DFT results

crystal; symmetry; system; method; remark; dNN(Be–Te) at q = -1 [Å]; displacement of Be from the lattice site in charge state -1 [Å]
alpha-As2Te3; No. 12; beryllium replacing arsenic (Be_As), on the 4i site with 6 Te neighbours at a mean 2.87 Å; DD-RSH-CAM; this charge state isn't settled; 2.41; 0.80